We ran PET-OMat-S (machine-learned potential) on ZrIr2SiGe in I4mm and found that its lowest optical phonon at the zone centre (negative if imaginary) is 29.14 cm⁻¹.